DFT results

formula  case  functional  remark  infrared intensity (per cell, field normal to the surface) [km/mol]
hydroxylated (101) face of α-cristobalite SiO2 with 4.9 OH nm⁻² present as single silanols  band of the O-H stretch of OH bonded to Ta (one mode per cell) at the reacting site after the step Ta-O-H* + HfCl4 → Ta-O-HfCl3* + HCl (earlier: TaCl5 binds at O-H and loses Cl as HCl, then H2O replaces the grafted group's Cl with OH, releasing HCl (four times)), supercell cross-section 1.6 nm²  rev-vdW-DF2  not checked against measurements; the product may have lower forms  26